Relaxed structures from a DFT study of one Kr atom in amorphous InGaZnO4

They can include metastable forms, forms that only their symmetry keeps from distorting, and reference structures, such as a clean host or a free molecule. Many lattices were held, and may come from another functional. Learned potentials proposed many of the starting structures, and made any amorphous part.

A cell of the film with one added Kr (15 Ga, 15 In, 1 Kr, 60 O and 15 Zn atoms), relaxed in r2SCAN+rVV10:
106
Lattice="10.9419 -0.1545 -0.3054 -0.1543 10.8275 0.1585 -0.3011 0.157 10.7519" pbc="T T T"
Zn 6.941 0.813 -0.073
O 7.42 9.771 0.003
In 5.326 5.475 0.111
O 1.96 9.447 0.163
O 0.268 3.271 0.498
Zn 5.599 8.639 0.59
In 10.17 1.306 0.849
O 8.723 7.306 0.962
Ga 2.896 10.795 1.006
O 2.961 1.882 1.208
O 1.69 5.39 1.212
O 4.172 7.066 1.158
O 4.619 10.258 1.258
O 6.338 1.821 1.431
Ga 4.719 2.748 1.459
Ga 8.382 9.081 1.517
O 9.18 3.127 1.657
O 9.805 10.227 1.652
Kr 0.613 7.84 1.863
O 4.891 4.533 2.176
O 6.715 8.923 2.402
In 0.257 4.165 2.452
In 3.164 5.88 2.667
Ga 9.031 6.588 2.678
In 5.846 0.007 2.797
Zn 7.798 2.453 2.755
O 2.078 10.496 2.787
O 0.237 1.7 3.209
O 7.323 6.248 3.184
In 2.412 1.762 3.264
O 10.247 5.416 3.339
O 4.527 1.68 3.369
O 9.422 8.289 3.394
O 7.724 0.595 3.467
O 2.132 4.004 3.484
Ga 5.981 4.992 3.672
In 0.005 10.12 3.683
Ga 6.434 7.849 3.883
Zn 2.953 9.099 3.901
O 6.918 3.5 4.097
O 5.088 6.587 4.103
O 2.508 7.245 4.111
O 4.891 9.396 4.417
In 5.476 2.365 5.101
O 4.54 4.253 5.141
O 9.757 10.515 5.157
Ga 8.176 0.45 5.294
O 2.072 1.896 5.326
In -0.169 2.038 5.297
Zn 10.267 5.582 5.29
Zn 9.348 8.558 5.334
O 1.454 9.664 5.259
O 8.796 2.238 5.419
O 7.42 8.133 5.481
In 2.438 4.032 5.614
Zn 3.93 6.753 5.581
O 6.289 0.53 5.771
O 0.283 4.07 5.95
O 8.398 5.338 6.034
O 10.495 7.286 6.3
Ga 4.972 9.776 6.275
Ga 8.208 3.59 6.52
O 2.337 5.963 6.544
In 1.608 7.988 6.616
In 1.882 0.322 6.715
Ga 7.412 6.74 6.718
O 3.777 8.279 6.806
O 3.956 0.204 6.962
O 6.485 3.076 7.003
Zn 5.149 4.516 7.11
O 5.69 6.32 7.193
O 8.35 0.235 7.372
O 0.29 1.564 7.368
O 3.514 3.587 7.539
Zn 6.685 1.209 7.661
O 6.027 9.163 7.729
Zn 0.177 3.525 7.814
O 9.236 3.324 8.072
O 1.327 9.542 8.131
Zn 2.615 5.243 8.343
O 8.203 7.261 8.326
Zn 9.646 1.294 8.384
Zn 10.22 7.314 8.374
Ga 4.964 7.709 8.413
In 7.809 9.401 8.821
Ga 3.942 10.7 8.959
O 5.487 1.111 9.106
Zn 4.055 2.562 9.059
O 1.33 4.085 9.199
O 3.812 6.391 9.233
O 1.013 6.81 9.297
O 9.824 9.039 9.25
O 2.822 1.002 9.552
O 4.076 9.021 9.585
Ga 0.425 10.152 9.667
O 9.61 5.602 9.992
O 0.087 1.008 10.111
O 8.372 1.67 10.057
Ga 7.869 6.591 10.139
O 6.122 7.428 10.067
In 8.616 3.731 10.2
Zn 1.518 2.448 10.313
O 6.978 4.965 10.351
Ga 0.482 5.29 10.392
In 2.527 7.776 10.371
O 4.258 3.714 10.53

A cell of the film with one added Kr (15 Ga, 15 In, 1 Kr, 60 O and 15 Zn atoms), relaxed in r2SCAN+rVV10:
106
Lattice="10.9419 -0.1545 -0.3054 -0.1543 10.8275 0.1585 -0.3011 0.157 10.7519" pbc="T T T"
Zn 7.017 0.912 -0.025
O 7.39 9.806 0.048
In 5.501 5.444 0.278
O 1.747 9.271 0.381
O 0.275 3.77 0.618
Zn 5.557 8.651 0.658
O 7.687 5.236 0.825
Ga 2.922 10.792 0.917
O 1.416 6.402 1.011
In 10.155 1.12 1.129
O 2.962 1.96 1.181
O 4.293 7.092 1.227
O 4.664 10.328 1.215
O 9.238 7.456 1.362
O 6.308 1.851 1.475
Ga 4.692 2.781 1.504
Ga 8.33 9.09 1.473
O 9.155 2.967 1.676
O 9.954 9.945 1.734
In 0.375 8.38 1.88
O 4.705 4.559 2.165
Ga 8.447 6.014 2.318
O 6.688 8.898 2.417
In 2.949 6.162 2.643
O 2.111 10.536 2.645
In 0.056 4.13 2.685
In 5.813 0.073 2.815
Zn 7.717 2.51 2.811
O 0.314 2.041 3.203
In 2.388 1.613 3.262
O 9.9 5.442 3.317
O 1.707 7.739 3.344
O 7.795 0.571 3.36
O 4.499 1.741 3.441
O 2.031 4.399 3.407
O 6.972 6.325 3.401
Ga 5.655 4.987 3.726
Ga 5.95 7.921 3.847
O 6.774 3.555 4.047
O 4.536 6.669 4.056
Zn 2.676 9.276 4.053
Kr 9.173 8.317 4.165
O 4.69 9.475 4.335
O 10.005 -0.029 5.14
Ga 8.25 0.56 5.191
In 5.442 2.414 5.231
O 4.521 4.326 5.168
O 2.152 1.987 5.329
O 8.842 2.377 5.343
Zn 10.261 5.759 5.265
In -0.078 2.051 5.383
In 2.452 4.108 5.506
O 6.624 8.23 5.592
O 6.42 0.478 5.721
O 1.708 9.647 5.71
O 0.309 4.192 5.912
Zn 4.3 6.417 5.962
O 8.439 5.446 6.067
Ga 5.188 9.627 6.233
Zn -0.192 9.525 6.367
Ga 8.301 3.669 6.561
O 2.497 5.909 6.586
Ga 7.338 6.827 6.594
O -0.217 7.541 6.689
O 6.603 3.007 6.936
O 3.963 8.184 6.927
O 4.162 0.162 6.97
In 2.15 0.523 6.957
In 1.868 7.891 7.094
O 5.73 6.22 7.313
O 8.499 0.274 7.508
O 0.491 1.736 7.509
Zn 6.805 1.19 7.641
O 3.784 3.476 7.636
Zn 0.273 3.713 7.812
Zn 5.564 4.326 7.963
O 5.933 9.391 8.05
O 9.357 3.352 8.093
O 8.158 7.453 8.153
O 0.992 9.755 8.15
Zn 2.872 5.061 8.374
Zn 10.175 7.376 8.356
Zn 9.762 1.408 8.475
Ga 5.026 7.667 8.541
In 7.876 9.467 8.898
Ga 4.33 10.56 8.937
O 5.626 1.167 9.135
O 1.118 6.96 9.059
Zn 3.979 2.388 9.221
O 6.997 4.702 9.212
O 1.381 4.226 9.291
O 3.9 6.305 9.366
O 2.954 0.704 9.568
O 9.823 8.99 9.561
O 9.562 5.766 9.725
O 4.007 8.927 9.68
Ga 7.754 6.344 9.762
Ga 0.367 10.228 9.814
O 6.233 7.389 10.112
O 8.524 1.653 10.185
In 8.595 3.76 10.299
O 0.197 1.113 10.365
Ga 0.418 5.522 10.357
O 4.433 3.698 10.526
In 2.534 7.661 10.474
Zn 1.388 2.714 10.558

A cell of the film with one added Kr (15 Ga, 15 In, 1 Kr, 60 O and 15 Zn atoms), relaxed in r2SCAN+rVV10:
106
Lattice="10.9419 -0.1545 -0.3054 -0.1543 10.8275 0.1585 -0.3011 0.157 10.7519" pbc="T T T"
Zn 6.921 0.793 -0.019
In 5.34 5.477 0.063
O 7.403 9.749 0.067
O 0.352 3.47 0.593
Zn 5.609 8.621 0.634
O 1.671 9.186 0.559
O 1.766 6.017 0.846
O 8.801 7.327 0.836
In 10.18 1.259 1.025
Ga 2.906 10.724 1.091
O 4.318 7.074 1.154
O 2.972 1.937 1.324
Ga 4.667 2.766 1.282
O 9.978 10.055 1.442
O 4.594 10.155 1.402
O 6.214 1.792 1.469
Ga 8.418 9.077 1.555
O 9.149 3.19 1.718
O 4.8 4.486 2.07
In 3.104 6.004 2.532
Ga 8.953 6.508 2.518
In 0.528 8.919 2.478
O 6.772 8.905 2.472
In 0.204 4.053 2.616
Zn 7.705 2.454 2.702
O 10.618 5.785 2.839
O 2.048 10.449 2.804
In 5.847 -0.036 2.889
O 7.192 6.176 3.012
O 0.252 1.965 3.198
O 9.574 8.189 3.17
In 2.391 1.648 3.306
O 7.776 0.602 3.393
O 2.174 4.276 3.412
O 1.908 7.596 3.484
O 4.452 1.385 3.645
Ga 5.801 4.906 3.614
Ga 6.352 7.759 3.859
O 6.799 3.439 4.041
O 4.853 6.58 3.986
Zn 2.926 9.212 4.167
O 4.868 9.239 4.5
Zn 0.652 6.546 4.817
In 10.719 1.768 5.034
Kr 9.039 5.107 5.009
O 4.605 4.247 5.124
Zn 9.55 8.672 5.093
In 5.463 2.282 5.18
Ga 8.162 0.439 5.264
O 2.105 1.897 5.31
O 7.523 7.93 5.345
O 9.697 10.567 5.279
O 1.59 9.608 5.508
O 8.7 2.229 5.579
In 2.512 4.006 5.553
O 6.332 0.364 5.698
Zn 4.034 6.865 5.704
O 0.427 3.951 5.845
O 2.251 6.134 6.121
O 10.622 7.371 6.084
Ga 4.924 9.781 6.335
In 1.896 0.354 6.704
Ga 7.272 6.792 6.774
Ga 8.002 3.3 6.917
O 3.704 8.394 6.934
Zn 5.337 4.629 7.024
O 3.995 0.316 7.06
O 7.313 4.975 7.099
O 5.451 6.608 7.069
In 1.601 8.125 7.068
O 6.216 2.674 7.179
O 0.33 1.548 7.443
O 3.576 3.802 7.494
O 8.333 0.257 7.558
Zn 6.499 0.779 7.73
Zn 0.176 3.556 7.705
O 6.016 9.265 7.818
O 9.312 3.217 8.219
Zn 2.549 5.326 8.235
Zn 10.176 7.26 8.247
O 8.194 7.349 8.282
O 1.602 9.774 8.448
Zn 9.699 1.241 8.487
Ga 4.908 7.807 8.5
Zn 4.495 2.701 8.777
O 1.097 6.886 8.884
In 7.891 9.401 8.918
O 9.948 9.037 9.142
Ga 3.715 10.68 9.052
O 1.308 4.107 9.156
O 3.771 6.403 9.216
O 5.347 1.016 9.253
O 3.99 9.02 9.723
O 9.633 5.643 9.778
O 2.663 0.794 9.918
Ga 0.463 10.211 9.863
O 6.134 7.415 10.013
Ga 7.878 6.576 10.057
O 0.084 1.08 10.272
O 8.379 1.668 10.274
Zn 1.576 2.493 10.328
In 8.684 3.735 10.284
O 4.263 3.709 10.362
Ga 0.457 5.284 10.363
In 2.451 7.68 10.438
O 7.034 4.966 10.457

A cell of the film with one added Kr (15 Ga, 15 In, 1 Kr, 60 O and 15 Zn atoms), relaxed in r2SCAN+rVV10:
106
Lattice="10.9419 -0.1545 -0.3054 -0.1543 10.8275 0.1585 -0.3011 0.157 10.7519" pbc="T T T"
Zn 6.893 0.87 -0.034
O 7.341 9.836 0.037
In 5.352 5.502 0.111
O 1.642 9.167 0.55
O 0.312 3.46 0.552
Zn 5.597 8.651 0.633
O 8.721 7.497 0.685
O 1.979 5.871 0.771
In 10.171 1.254 1.032
Ga 2.846 10.707 1.122
O 4.378 7.097 1.192
Ga 4.636 2.787 1.347
O 2.941 1.966 1.358
O 4.538 10.156 1.421
O 6.172 1.781 1.489
Ga 8.376 9.168 1.5
O 9.972 10.068 1.528
O 9.133 3.096 1.692
O 10.524 5.822 1.901
O 4.773 4.507 2.117
Ga 8.917 6.531 2.275
O 6.762 8.959 2.448
In 0.499 8.767 2.466
In 0.219 4.112 2.566
In 3.106 6.022 2.57
Zn 7.697 2.389 2.683
O 1.965 10.469 2.809
In 5.787 -0.027 2.899
O 7.174 6.215 2.901
O 9.58 8.083 3.145
O 0.23 2.039 3.231
In 2.35 1.638 3.329
O 2.035 7.649 3.343
O 7.703 0.592 3.472
O 2.134 4.291 3.483
Ga 5.836 4.947 3.606
O 4.417 1.444 3.665
Ga 6.38 7.78 3.808
O 6.822 3.46 3.978
O 4.905 6.602 4.045
Zn 2.908 9.193 4.128
Kr 9.224 4.863 4.382
O 4.85 9.294 4.509
In 10.7 1.708 5.029
Zn 9.577 8.611 5.019
O 4.645 4.261 5.125
In 5.537 2.317 5.15
Ga 8.151 0.4 5.333
O 2.012 1.918 5.339
O 7.542 7.99 5.283
O 9.682 10.511 5.276
O 8.734 2.222 5.538
O 1.577 9.564 5.528
In 2.583 3.982 5.571
O 6.299 0.425 5.763
Zn 4.072 6.827 5.752
O 0.476 3.998 6.088
Zn 0.289 5.861 6.151
O 2.312 6.064 6.341
O 10.515 7.368 6.296
Ga 4.909 9.803 6.341
O 7.555 5.06 6.532
In 1.879 0.33 6.699
Ga 7.324 6.852 6.703
Ga 8.116 3.377 6.842
O 3.739 8.357 6.929
Zn 5.438 4.605 6.996
O 3.959 0.305 7.07
O 5.533 6.527 7.135
In 1.636 8.138 7.1
O 6.334 2.809 7.171
O 0.267 1.466 7.437
O 8.293 0.27 7.518
O 3.627 3.742 7.487
Zn 6.495 0.899 7.738
O 6.013 9.237 7.781
Zn 0.253 3.36 7.907
O 9.315 3.237 8.225
Zn 2.649 5.276 8.302
O 8.171 7.376 8.257
Zn 10.171 7.334 8.396
Zn 9.611 1.221 8.548
Ga 4.929 7.795 8.503
O 1.598 9.791 8.463
Zn 4.413 2.705 8.853
O 1.11 6.94 8.921
In 7.826 9.419 8.909
Ga 3.686 10.688 9.065
O 5.321 1.048 9.229
O 1.377 4.125 9.218
O 3.809 6.407 9.245
O 9.892 9.132 9.158
O 9.645 5.675 9.697
O 3.993 9.03 9.712
Ga 0.455 10.229 9.874
O 2.652 0.808 9.951
Ga 7.855 6.608 9.999
O 6.124 7.446 10.006
O 8.368 1.68 10.231
O 0.072 1.096 10.279
In 8.712 3.759 10.306
Zn 1.576 2.516 10.411
O 4.288 3.727 10.421
O 7.044 4.985 10.399
Ga 0.452 5.317 10.396
In 2.493 7.677 10.474

A cell of the film (15 Ga, 15 In, 60 O and 15 Zn atoms), relaxed in r2SCAN+rVV10:
105
Lattice="10.9419 -0.1545 -0.3054 -0.1543 10.8275 0.1585 -0.3011 0.157 10.7519" pbc="T T T"
Zn 6.953 0.84 -0.115
O 7.415 9.799 -0.036
In 5.349 5.451 0.112
O 1.783 9.312 0.393
O 0.349 3.448 0.573
Zn 5.568 8.606 0.618
In 10.173 1.301 0.85
O 8.891 7.36 0.897
O 1.725 5.959 0.995
Ga 2.852 10.731 1.006
O 2.944 1.85 1.224
O 4.314 7.046 1.206
O 4.558 10.176 1.334
O 6.318 1.776 1.412
Ga 8.411 9.11 1.41
Ga 4.707 2.716 1.477
O 9.127 3.091 1.592
O 9.842 10.216 1.681
O 4.9 4.514 2.179
O 6.803 8.945 2.404
In 0.138 4.051 2.573
In 3.139 5.861 2.578
Ga 9.117 6.616 2.607
Zn 7.759 2.437 2.724
In 5.837 -0.017 2.801
O 2.037 10.491 2.85
O 7.374 6.281 3.057
O 0.221 1.859 3.167
In 2.399 1.764 3.253
O 10.269 5.421 3.331
O 4.522 1.68 3.351
O 2.124 4.05 3.376
O 9.64 8.198 3.428
O 7.695 0.61 3.477
Ga 6.034 5.031 3.619
In 0.089 9.942 3.667
Ga 6.51 7.852 3.872
Zn 2.955 9.081 3.94
O 2.533 7.228 3.977
O 6.931 3.526 4.068
O 5.23 6.579 4.252
O 4.888 9.382 4.431
In 10.751 1.841 4.985
In 5.492 2.379 5.07
O 4.498 4.218 5.125
O 9.773 10.525 5.099
Ga 8.165 0.443 5.29
O 2.039 1.89 5.298
Zn 10.283 5.614 5.293
O 8.783 2.237 5.407
Zn 9.406 8.563 5.357
O 1.471 9.559 5.35
Zn 3.836 6.801 5.499
O 7.479 8.151 5.475
In 2.423 4.031 5.566
O 6.257 0.53 5.763
O 0.276 4.061 5.905
O 8.391 5.349 6.01
O 10.49 7.282 6.334
Ga 4.934 9.77 6.286
Ga 8.207 3.6 6.502
O 2.341 5.943 6.51
In 1.851 0.293 6.691
Ga 7.387 6.741 6.704
O 3.754 8.247 6.836
In 1.594 7.947 6.927
O 3.917 0.188 6.985
O 6.481 3.088 6.985
Zn 5.109 4.524 7.067
O 8.329 0.249 7.342
O 5.707 6.298 7.275
O 0.288 1.568 7.37
O 3.5 3.544 7.546
Zn 6.64 1.217 7.634
Zn 0.199 3.538 7.786
O 5.959 9.175 7.759
O 9.252 3.325 8.046
Zn 2.643 5.221 8.324
O 8.169 7.293 8.31
O 1.36 9.633 8.255
Zn 9.658 1.28 8.363
Zn 10.162 7.307 8.403
Ga 4.92 7.683 8.451
In 7.774 9.41 8.775
Ga 3.903 10.634 8.973
O 5.455 1.073 9.094
Zn 4.04 2.519 9.068
O 1.044 6.863 9.085
O 1.321 4.098 9.203
O 9.79 9.088 9.221
O 3.788 6.36 9.287
O 3.985 8.965 9.643
O 2.818 0.9 9.679
Ga 0.411 10.136 9.788
O 9.615 5.637 9.874
O 8.402 1.679 10.029
In 8.64 3.752 10.148
Ga 7.873 6.623 10.131
O 6.137 7.444 10.083
O 0.109 1.052 10.163
Zn 1.539 2.489 10.351
O 7.018 4.985 10.403
Ga 0.482 5.352 10.366
O 4.246 3.68 10.542
In 2.442 7.68 10.533

A cell of the film with one added Kr (15 Ga, 15 In, 1 Kr, 60 O and 15 Zn atoms), relaxed in r2SCAN+rVV10:
106
Lattice="10.7623 0.0658 0.0979 0.0632 10.8061 0.1781 0.0955 0.1814 10.9394" pbc="T T T"
In 1.465 4.671 0.128
In 10.017 1.883 0.269
Ga 6.165 9.455 0.319
O 7.644 8.409 0.431
O 2.873 10.64 0.37
O 3.573 2.436 0.496
O 8.616 0.392 0.781
O 6.384 2.394 0.885
In 3.745 6.696 0.924
O 0.079 6.182 0.969
O 0.068 8.89 0.992
Ga 4.123 0.793 1.12
Ga 9.385 5.022 1.32
Zn 7.336 6.812 1.326
O 10.636 3.572 1.405
O 5.75 5.683 1.547
O 5.661 10.623 1.644
O 2.796 4.87 1.728
O 0.199 0.865 1.937
In 1.657 10.028 1.97
O 2.551 8.062 2.167
Zn 3.37 3.036 2.482
O 8.161 3.928 2.49
Ga 6.855 2.635 2.627
O 8.791 6.415 2.604
O 3.167 0.987 2.713
Zn 10.519 7.548 2.684
In 9.208 10.736 2.969
Kr 5.36 7.924 3.123
Zn 5.298 5.155 3.322
In 0.057 2.538 3.353
O 5.219 3.142 3.416
O 7.669 9.387 3.359
Zn 1.958 5.194 3.515
Zn 6.208 10.611 3.564
O 7.458 1.264 3.676
O 1.919 3.263 3.926
Ga 8.445 5.179 3.967
O 0.9 6.667 4.126
Zn 2.519 7.948 4.11
O 10.093 9.015 4.109
O 3.708 5.67 4.198
O 1.747 9.913 4.241
Ga 3.144 0.214 4.379
O 9.927 4.233 4.528
O 10.031 0.979 4.553
O 4.785 10.144 4.69
O 6.771 5.052 4.798
Ga 8.245 8.668 4.95
Zn 5.661 3.449 5.34
O 8.861 6.842 5.31
Ga 0.146 10.093 5.368
Zn 8.176 1.148 5.584
O 6.572 8.106 5.74
Zn 2.398 2.881 5.808
Ga 10.675 6.862 5.776
O 3.469 7.99 5.796
O 3.127 1.11 5.924
Zn 3.918 5.964 5.996
Ga 5.042 9.07 6.224
O 8.768 9.963 6.254
Zn 9.878 3.996 6.426
O 6.609 2.277 6.541
O 4.124 3.525 6.564
In 7.16 6.291 6.564
O 0.546 8.278 6.603
O 9.04 2.301 6.939
O 0.903 3.117 7.027
O 6.049 10.454 7.026
O 0.634 10.722 7.065
In 4.814 1.325 7.182
O 10.611 5.699 7.188
O 5.275 6.044 7.388
O 2.59 5.748 7.518
O 8.167 4.815 7.68
In 2.449 7.811 7.691
In 10.556 1.536 8.103
Ga 7.632 3.044 8.053
Ga 1.207 4.615 8.099
O 4.305 8.761 8.115
In 7.676 9.776 8.118
Ga 10.835 9.354 8.313
O 7.548 7.602 8.416
In 4.324 4.437 8.47
O 3.728 0.984 8.858
O 6.066 3.317 9.092
In 9.233 6.083 9.056
In 5.561 7.392 9.093
O 9.49 10.419 9.092
O 1.681 9.083 9.221
O 2.523 3.768 9.36
O 10.23 7.863 9.473
O 8.72 2.439 9.577
Zn 3.511 9.912 9.621
O 10.82 4.784 9.662
O 0.85 1.533 9.795
O 6.63 10.679 9.778
Ga 2.652 1.939 9.978
O 4.866 5.701 10.101
O 2.344 6.764 10.343
Zn 7.282 1.409 10.498
Ga 0.84 7.795 10.679
O 4.861 8.493 10.797
In 6.327 4.419 10.93
O 8.209 5.505 10.883
Zn 9.302 9.662 10.95

A cell of the film with one added Kr (15 Ga, 15 In, 1 Kr, 60 O and 15 Zn atoms), relaxed in r2SCAN+rVV10:
106
Lattice="10.7623 0.0658 0.0979 0.0632 10.8061 0.1781 0.0955 0.1814 10.9394" pbc="T T T"
In 10.01 2.019 0.207
In 1.775 4.552 0.162
O 4.563 8.572 0.441
O 3.136 2.491 0.481
O 7.686 8.694 0.467
O 2.71 10.703 0.534
O 8.589 0.534 0.709
In 6.443 4.728 0.66
O 0.087 8.886 0.804
O 6.283 2.67 0.91
O 5.661 0.154 1.02
Ga 3.998 0.944 1.065
O 0.352 6.091 1.099
In 3.833 6.779 1.202
Ga 9.525 5.11 1.363
O 10.657 3.568 1.459
O 0.204 0.841 1.854
O 2.864 4.928 1.929
O 5.872 6.343 2.017
Zn 7.452 7.582 1.988
In 1.502 9.901 2.037
O 2.352 7.959 2.374
O 7.965 4.109 2.486
Zn 3.536 3.205 2.645
O 8.954 6.457 2.607
Ga 6.787 2.674 2.676
O 3.693 1.253 2.845
Zn 10.806 7.421 2.825
In 9.127 10.741 2.856
Zn 6.113 10.447 3.084
O 7.589 9.177 3.206
In 0.231 2.446 3.278
O 7.298 1.124 3.511
O 5.298 3.489 3.504
Zn 2.041 5.174 3.712
Zn 5.492 5.579 3.762
O 10.116 9.059 3.85
Ga 8.501 5.212 4.014
O 2.027 3.21 4.103
O 4.704 9.691 4.109
Ga 3.326 0.144 4.235
O 1.762 10.089 4.209
O 10.003 4.153 4.33
Zn 2.629 7.906 4.349
O 9.946 0.976 4.43
O 3.746 6.104 4.365
O 0.972 6.6 4.369
Ga 8.271 8.498 4.825
O 6.904 4.929 5.037
O 8.914 6.742 5.202
O 6.502 7.773 5.339
Zn 8.119 1.1 5.432
Zn 5.667 3.285 5.422
Ga 10.795 10.114 5.369
Ga 5.141 8.92 5.755
O 3.524 0.858 5.914
Zn 2.595 2.601 5.979
Ga 10.645 6.738 5.958
O 8.716 9.95 5.98
Zn 10.2 3.7 6.139
Zn 3.665 5.488 6.139
O 3.359 8.472 6.131
O 0.248 8.377 6.426
O 6.633 2.016 6.476
O 4.156 3.629 6.607
In 7.024 6.259 6.71
O 9.068 2.301 6.807
O 6.075 10.126 6.78
O 0.765 10.848 6.848
O 1.017 2.957 7.05
O 10.369 5.375 7.177
O 2.156 5.949 7.312
In 2.676 10.203 7.396
O 4.955 6.088 7.527
In 5.292 0.914 7.761
O 8.359 7.538 7.751
In 7.747 9.519 7.909
Ga 7.656 2.911 7.975
In 10.42 1.364 8.079
Ga 1.224 4.53 8.082
O 7.622 4.756 8.066
In 3.27 7.355 8.345
Ga 10.763 8.87 8.294
O 4.258 9.157 8.532
O 3.416 0.902 8.666
In 4.734 4.292 8.745
O 9.567 10.199 8.892
O 5.987 2.607 8.975
In 9.241 5.845 9.007
O 1.696 9.012 8.953
O 2.683 3.824 9.181
O 8.753 2.285 9.441
O 10.349 7.546 9.539
O 6.669 10.682 9.47
Kr 6.352 7.276 9.618
O 0.77 1.494 9.715
O 0.232 4.617 9.657
Ga 2.521 2.004 9.817
Zn 3.378 9.661 10.161
O 2.522 6.834 10.403
Zn 7.118 1.572 10.535
O 4.761 5.241 10.633
Ga 0.843 7.617 10.771
O 8.431 5.4 10.904
Zn 9.358 9.826 10.865
Ga 6.192 9.68 11.008

A cell of the film with one added Kr (15 Ga, 15 In, 1 Kr, 60 O and 15 Zn atoms), relaxed in r2SCAN+rVV10:
106
Lattice="10.7623 0.0658 0.0979 0.0632 10.8061 0.1781 0.0955 0.1814 10.9394" pbc="T T T"
In 1.799 4.694 0.248
O 2.795 0.233 0.327
In 9.898 2.145 0.32
O 8.046 8.486 0.506
O 8.521 0.566 0.747
O 3.084 2.707 0.691
In 6.433 4.527 0.827
O 0.206 9.077 0.797
O 5.896 2.298 0.93
O 0.34 6.386 1.016
Ga 4.279 1.076 1.091
Ga 9.634 5.31 1.087
In 3.884 7.003 1.18
O 5.55 10.414 1.381
O 10.625 3.759 1.488
O 0.137 0.989 1.882
In 1.631 10.156 1.908
O 2.943 5.199 1.96
Zn 7.453 7.426 1.976
O 5.878 6.221 2.068
O 2.725 8.312 2.335
O 7.759 3.711 2.361
Zn 3.352 3.163 2.617
O 8.924 6.228 2.59
Ga 6.459 2.395 2.745
Zn 10.693 7.568 2.75
O 3.909 1.18 2.916
In 9.017 10.718 2.852
O 7.513 9.016 3.189
In 0.103 2.516 3.349
Zn 5.935 10.132 3.261
O 5.127 3.547 3.425
O 7.115 0.915 3.567
Ga 8.354 4.905 3.77
Zn 2.177 5.326 3.793
Zn 5.299 5.659 3.768
O 10.015 9.097 3.84
O 1.928 3.348 4.044
O 1.692 10.228 4.093
O 1.011 6.785 4.208
Ga 3.311 0.118 4.29
O 9.823 0.953 4.415
Zn 2.741 8.133 4.352
O 4.57 9.51 4.417
O 9.787 4.048 4.493
O 3.748 6.264 4.682
O 6.846 4.975 4.851
Ga 8.136 8.536 4.875
Zn 5.541 3.477 5.343
O 8.881 6.828 5.253
Ga 10.824 10.183 5.29
Zn 8.051 1.092 5.448
O 6.457 7.863 5.572
O 3.32 1.034 5.849
Ga 10.667 6.859 5.78
Zn 2.377 2.774 5.953
O 8.513 9.937 6.071
Ga 4.953 8.829 6.204
O 6.569 2.195 6.287
O 0.141 8.482 6.327
O 2.996 8.916 6.329
Zn 9.859 3.933 6.409
Zn 4.12 5.71 6.49
In 7.261 6.184 6.549
O 4.037 3.59 6.584
O 8.962 2.17 6.877
O 0.58 10.89 6.876
O 0.83 3.094 7.095
O 5.82 10.239 7.059
O 10.625 5.685 7.177
In 4.958 1.29 7.309
Zn 2.427 10.686 7.438
O 2.501 5.788 7.546
O 8.302 4.664 7.654
O 5.704 5.272 7.668
O 4.708 7.604 7.697
Ga 7.604 2.951 7.953
In 7.626 9.65 7.988
Ga 10.766 9.226 8.131
In 10.398 1.5 8.159
Ga 1.218 4.602 8.16
In 2.68 7.712 8.151
O 7.7 7.474 8.328
O 3.184 1.397 8.435
In 4.471 3.95 8.779
O 5.994 2.493 8.887
O 1.624 9.312 8.907
O 9.496 10.341 8.897
In 9.308 6.025 9.005
In 5.87 6.82 9.234
O 10.438 7.75 9.349
O 2.508 3.807 9.4
O 8.673 2.489 9.559
Kr 4.208 9.79 9.569
O 0.188 4.844 9.734
O 6.916 10.602 9.713
O 0.64 1.546 9.85
Ga 2.434 1.877 10.088
Zn 7.128 1.52 10.431
O 5.084 5.221 10.394
O 2.575 7.005 10.379
Ga 0.917 7.887 10.635
O 8.3 5.479 10.848
Zn 9.441 9.944 10.835
O 5.568 7.926 10.955
Ga 6.539 9.507 11.138
